First-principles data

Ga,V-codoped polar orthorhombic HfO<sub>2</sub> (Pca2₁) with 9.38% Ga and 9.38% V on the cation sites, cell and ions relaxed to zero stress, single Hf<sub>26</sub>Ga<sub>3</sub>V<sub>3</sub>O<sub>64</sub> SQS cell, single-domain state, 1 along the long axis, 3 along P measured from the fluorite phase by DFT (r2SCAN) (remark: not checked against measurements) → stress-form piezoelectric constant (e31) -6.97 C/m2, stress-form piezoelectric constant (e32) -2.81 C/m2, stress-form piezoelectric constant (e15) -2.05 C/m2, stress-form piezoelectric constant (e24) 0.31 C/m2
polar Pca2₁ phase of Hf<sub>0.25</sub>Zr<sub>0.75</sub>O<sub>2</sub> with 6.25 cat.% Al and compensating vacancies on 1.56% of O sites, cell and ions relaxed to zero stress, single Zr<sub>23</sub>Hf<sub>7</sub>Al<sub>2</sub>O<sub>63</sub> SQS cell, single-domain state, 1 along the long axis, 3 along P measured from the fluorite phase by hybrid DFT (HSE06) (remark: not checked against measurements) → stress-form piezoelectric constant (e31) -1.57 C/m2, stress-form piezoelectric constant (e32) -1.55 C/m2, stress-form piezoelectric constant (e15) -0.24 C/m2, stress-form piezoelectric constant (e24) 0.92 C/m2
polar Pca2₁ phase of ZrO<sub>2</sub> with 12.5 cat.% Sc and compensating vacancies on 3.12% of O sites, (001)-oriented film, ε = 0% (biaxial), one Zr<sub>28</sub>Sc<sub>4</sub>O<sub>62</sub> special quasirandom structure, monodomain, x1 along the long cell axis, x3 along P referenced to fluorite by DFT-PBEsol (remark: not checked against measurements) → stress-form piezoelectric constant (e31) 1.07 C/m2, stress-form piezoelectric constant (e32) -1.44 C/m2, stress-form piezoelectric constant (e15) 0.07 C/m2, stress-form piezoelectric constant (e24) 0.88 C/m2
w-ZnO with 8.33% Sc and 4.17% compensating vacancies on the cation sublattice, 0 GPa, Zn<sub>42</sub>Sc<sub>4</sub>O<sub>48</sub> quasirandom supercell, single configuration, one polar domain by hybrid DFT (HSE06) (remark: not checked against measurements) → stress-form piezoelectric constant (e31) -0.41 C/m2, stress-form piezoelectric constant (e15) -0.35 C/m2, piezoelectric stress constant e<sub>31</sub>,f of a clamped thin film -2.34 C/m2